First-principles data

r2SCAN run on Sr5V3O12F (space group P63/m), neutral O vacancy, site 12i at 0.09 0.34 0.57, O-rich finished: unrelaxed formation energy = 5.81 eV, change of net moment = 0.0 μB